DFT results

Task: estimate the r²SCAN+rVV10 with HSE06 band edges result for W_In in InP (in the growth that favours it most, with chemical potentials relative to the elements of -0.48 eV for W and -0.32 eV for In) (remark: the defect may not keep this charge in a larger cell; not checked against measurements).
Answer: ΔE_f(q = +3) with the Fermi energy at the VBM 1.94 eV

Task: estimate the DFT-r2SCAN result for Y,Ta-codoped polar orthorhombic ZrO2 (Pca2₁) with 6.25% Y and 6.25% Ta on the cation sites ((001) film at 0% biaxial strain, one quasi-random Zr28Y2Ta2O64 cell, uniform polarization reversal with the polar and spacer layers swapping roles) (remark: not checked against measurements).
Answer: ferroelectric switching energy barrier 34.4 meV per formula unit, energy of the switched state relative to the initial state, with the dopant sites unchanged -2.0 meV per formula unit and P_sp (half the switching charge along c) 50.9 μC cm⁻²

Q: What does r²SCAN+rVV10 give for a free-standing (11-20) film of 10 cation layers cut from wurtzite (P63mc) ZnO (with 1 × (O replaced by NH) on each face per 29 Å² cell) (remark: not checked against measurements)?
A: The cation Bader charge averaged over cation layer 1 on both sides (layer 1 = outermost) is 1.15 e, the cation Bader charge averaged over cation layer 2 on both sides (layer 1 = outermost) is 1.24 e, the cation Bader charge averaged over cation layer 3 on both sides (layer 1 = outermost) is 1.26 e, the cation Bader charge averaged over cation layer 4 on both sides (layer 1 = outermost) is 1.27 e and the cation Bader charge averaged over cation layer 5 on both sides (layer 1 = outermost) is 1.27 e.

Task: estimate the DFT-r2SCAN result for Ta at the (21-31) twin boundary in hcp Ru (substituting for Ru, 3.21 solute atoms per nm²).
Answer: d_min(Ta-Ru) 2.54 angstrom, tantalum solute charge by Bader partitioning 1.41 e and additional expansion perpendicular to the boundary plane vs. the clean boundary 0.11 angstrom

Task: estimate the ωB97X-D3(BJ) result for Pt(PF3)3 + H2O → PtH(OH)(PF3)3 (gas phase, oxidative addition) (remark: a species has a lower, rearranged form).
Answer: q(Pt) (Hirshfeld, product) 0.15 e

Q: What does HISS + transition-state theory with a kT/h prefactor give for O vacancy near the amorphous HfO2/amorphous In2O3 interface (2.4 Å into the amorphous In2O3 from interface 1, total charge +2, reaction: H in the O vacancy + H on a nearby anion → the vacancy + H2) (remark: one path at one site in one model; an end point may not be fully relaxed; may include a change elsewhere in the stack; not checked against measurements)?
A: The log10(k_reverse [s⁻¹]) at 125 °C, incl. ZPE is 7.6 and the log10(k_reverse [s⁻¹]) at 400 °C, incl. ZPE is 10.0.

Task: estimate the r²SCAN+rVV10//rev-vdW-DF2 result for the bond scission of adsorbed CH3CH2I that gives CH3CHI* and H* on copper (111) (remark: not checked against measurements).
Answer: ΔE_rxn (species adsorbed separately) 0.49 eV

Q: What does B2GP-PLYP-D3(BJ)//ωB97X-D3(BJ) give for the gas-phase dissociation IrCp(CO)(CNMe) → IrCp(CO) + CNMe (CNMe: methyl isocyanide) (remark: not checked against measurements; a ground state's spin is unsure)?
A: The dissociation energy at 0 K is 3.30 eV.

Q: What does HSE06 (relaxed in HSE06) give for F on O's site in amorphous Ga-Zn oxide (Ga:Zn = 1:5) (remark: a learned potential made the glass; not checked against measurements; some of its traps are shallow in r2SCAN, and may ionise in a larger cell)?
A: The std. dev. of the charge-state transition level ε(+1/-1) over sites is 0.26 eV.

Q: What does DFT-HSE06 give for the (V_O–Hf_In) defect complex in ZnGaInO4 in P2/m (with its cations ordered, on the In site with 6 O neighbours at a mean 2.19 Å and the O site with 1 Ga + 3 In neighbours at a mean 2.15 Å, net spin 1 μB at charge +2 and 0 μB at charge +1, in a metastable form at charge +1) (remark: one charge is never the lowest (negative U); the pair isn't bound at some charges; such values missed their lab check)?
A: The reorganisation energy λ for q = +2, starting at the q = +1 equilibrium geometry is 1.09 eV, the mean number of phonons emitted (Huang–Rhys factor) on relaxing in charge state +2 from the charge +1 geometry is 51, the effective vibrational quantum ħΩ at charge +2 along the generalized coordinate Q between charge states +2 and +1 is 17 meV, the effective vibrational quantum ħΩ at charge +1 along the generalized coordinate Q between charge states +2 and +1 is 19 meV and the luminescence band width at 0 K for capture of a hole by the defect with charge +1 is 0.45 eV.

Q: What does optB88-vdW on rev-vdW-DF2 geometries give for an ordered monolayer of the alkyne C8H6 (Si-H* + R-C≡CH → Si-CH=CHR*, R = phenyl) on Si(111), with one H on each top Si atom (remark: this kind of calculation missed its lab check)?
A: The packing density with the lowest energy per molecule among 3.13, 3.91 and 5.21 is 3.91 molecules/nm².

Task: estimate the DFT-r2SCAN result for a Ga atom (neighbours O at 1.84, 1.85, 1.86 and 1.89 Å; nearest metal Ga at 3.28 Å; 3.02 Å from the defect) at interstitial H (charge 0; as unbonded H; nearest metals Ga at 2.2 Å, Ga at 2.9 Å, Ga at 3.0 Å, Ga at 3.1 Å and Ga at 3.1 Å) in amorphous In-Ga-O with In:Ga = 1:5 (remark: a learned potential made the glass; this form is never the stable one in HSE06).
Answer: s-channel spin population in the atom's projector augmented-wave sphere -0.001 electrons, on-site p spin magnetisation within the PAW radius -0.001 electrons and d contribution to the atomic spin moment inside the PAW sphere 0.000 electrons

Q: What does RPBE//rev-vdW-DF2 give for Ni(CO)2 on δ-Ni2Si(100), Ni-terminated, in the b < a < c axis setting (remark: the same calculation in rev-vdW-DF2 missed its lab check)?
A: The ΔE_f [Ni(s), CH4(g), H2O(g), H2(g) reference] is 2.81 eV.

Task: estimate the DFT-HSE06 result for Ru_i in monoclinic HfO2 (net spin 2 μB at charge +4 and 1 μB at charge +3) (remark: an unsure charge correction; such values missed their lab check).
Answer: reorganisation energy λ for q = +4, starting at the q = +3 equilibrium geometry 0.91 eV, mean number of phonons emitted (Huang–Rhys factor) on relaxing in charge state +4 from the charge +3 geometry 22, effective vibrational quantum ħΩ at charge +4 along the generalized coordinate Q between charge states +4 and +3 33 meV, reorganisation energy λ for q = +3, starting at the q = +4 equilibrium geometry 0.97 eV, mean number of phonons emitted (Huang–Rhys factor) on relaxing in charge state +3 from the charge +4 geometry 24 and effective vibrational quantum ħΩ at charge +3 along the generalized coordinate Q between charge states +4 and +3 34 meV

Task: estimate the PBEsol on r²SCAN+rVV10 geometries result for a rutile cell of 16 TiO2 formula units with 2 Ti replaced with Al and 1 O atom removed (lowest arrangement found, (110) film at -2% biaxial strain, space group Fmm2, the ideal rutile cell's axes a ≤ b) (remark: not checked against measurements; the rutile cell can't hold a distortion that may lower it; for one orientation of the dopants).
Answer: average Born effective charge of O along the a axis -2.66 e, mean Born effective charge Z*_bb of O -2.66 e and mean Z*_cc(O) -3.36 e

Q: What does HISS give for Co_Ga in GaN (net spin 5 μB at charge +1 and 4 μB at charge 0) (remark: such values missed their lab check)?
A: The vertical emission energy for radiative electron capture at charge state +1 is 3.58 eV and the vertical absorption energy for exciting a valence band electron to the defect at charge +1 is 0.48 eV.

Q: What does PBEsol (partly with r²SCAN force constants) + T-matrix and Boltzmann transport give for Ru_Ge in zinc blende Ge0.5Si0.5 (ordered model, neutral) (remark: the same calculation in r2SCAN missed its lab check; from a small supercell, whose images affect the defect strongly; the real, disordered material conducts heat much less well)?
A: The lattice thermal conductivity at room temperature for a defect concentration of 1 × 10¹⁷ cm⁻³ is 109 W/m·K, the phonon thermal conductivity at room temperature and a defect density of 1 × 10¹⁸ cm⁻³ is 108 W/m·K, the κ_ph (T = 300 K, n_def = 1 × 10¹⁹ cm⁻³) is 100 W/m·K, the κ_latt(300 K) at a defect concentration of 1×10²⁰ cm⁻³ is 68.3 W/m·K and the lattice thermal conductivity κ_L (300 K, 1e21 defects/cm³) is 30.1 W/m·K.

Q: What does DFT-PBEsol give for CsCl-type RhAl(110) with 14.3 O/nm² at its interface with another CsCl-type RhAl(110) (listed from the bottom up, close-packed rows parallel) (remark: the same calculation in r2SCAN missed its lab check; an idealized interface; the parted faces rebuild)?
A: The interface-stack work of separation, weakest plane is 1.66 J/m².

Task: estimate the r²SCAN+rVV10 result for an MFM capacitor at V = 0 (film: Pca21 Hf0.5Zr0.5O2 (001), both electrodes: Ta (110)) (8 cation planes thick, ordered alloy, bcc Ta strained to fit the film, abrupt single-domain model, polarization counted from cubic fluorite, planes counted from the interface that the polarization points away from) (remark: not checked against measurements).
Answer: average cation Bader charge in cation layer 1 2.38 e, average cation Bader charge in cation layer 2 2.67 e, average cation Bader charge in cation layer 3 2.67 e, average cation Bader charge in cation layer 4 2.67 e, average cation Bader charge in cation layer 5 2.67 e and average cation Bader charge in cation layer 6 2.67 e

Q: What does PBEsol ΔSCF on r²SCAN+rVV10 geometries give for a surface Al atom (bonded to F and 3 O, and to 2 F of the adsorbate; 3.4 Å below the adsorbate-free surface's top heavy atom) beside intact adsorbed SiF4 on F-terminated amorphous Al2O3 (7.2 F nm⁻²) (coverage 0.90 per nm²) (remark: its lab check passed, but had no case like this; one small patch, and a learned potential made the glass; the surface is metastable, as it has a lower form; its calibration, in a metal, may not carry over; at best metastable, as a reacted form is lower; a bond of the surface opens)?
A: The Al 2p3/2 core-electron binding energy (CEBE) from the adsorbate-free substrate's vacuum level on a scale anchored to one measured line is 81.47 eV.

Task: estimate the DFT-PBEsol result for Nb on Si's site in β-Si3N4 in P63/m (charge +1) (remark: its small supercell probably lowers the symmetry).
Answer: Nb–N distance to the 2 nearest N neighbors 1.91 angstrom, stretching force constant between niobium and each of its 2 nearest nitrogen atoms 21.4 eV/Å², Nb–N distance (3rd nearest N atom) 1.91 angstrom, Nb–N bond-stretching force constant k (3rd closest N atom) 20.2 eV/Å², d(Nb–N) for the 4th nearest N atom 1.93 angstrom and k_stretch(Nb–N) for the 4th nearest N 18.7 eV/Å²

Task: estimate the rev-vdW-DF2 result for NH2 adsorbed on Ir(111) precovered with 1.9 acac per nm² (1.61 nm² cell, acac: acetylacetonate).
Answer: net atoms-in-molecules (AIM) charge of the adsorbate -0.21 e, change in work function due to adsorption -0.15 eV and highest harmonic vibrational frequency of the adsorbate 3423 cm-1

Q: What does r²SCAN+rVV10 give for wurtzite ZnO with Ge on 4.17% of the cation sites and compensating vacancies on 4.17% of the cation sites (stress-free, one quasi-random Zn44Ge2O48 cell)?
A: The Q_Bader(Zn), mean is 1.29 e, the Q_Bader(Ge), mean is 2.42 e and the Q_Bader(O), mean is -1.29 e.

Task: estimate the r²SCAN+rVV10 result for a Cl atom (bonded to 3 Mo of the surface) of reacted HfCl4 (split into Cl3Hf (on Mo and O) and Cl (on Mo)) on Mo(110) slab with a p(2×1) array of O adatoms in threefold-coordinated hollows (½ monolayer) (coverage 0.89 per nm²) (remark: other products may be lower).
Answer: shortest Cl(adsorbate)–Mo(surface) bond length 2.48 angstrom, longest Cl–Mo(surf) bond length 2.66 angstrom and height above the topmost non-hydrogen atom of the adsorbate-free surface 0.9 angstrom